Simulation summary

[r2SCAN meta-GGA] amorphous InGaZnO4 generated with a cooling rate of 270 K/ps, O atom (bonded to 3 Ga; 2.77 Å from the defect) at an O vacancy holding one H (charge +1; as H on metal; the missing O was bonded to 1 In, 1 Ga and 2 Zn; nearest metals Ga at 1.9 Å, Zn at 2.4 Å, Zn at 2.5 Å, In at 2.8 Å and Ga at 3.3 Å) (remark: such values missed their lab check; a learned potential made the glass): quadrupole coupling C_Q of ¹⁷O = 5.00 MHz, field-gradient asymmetry η = 0.48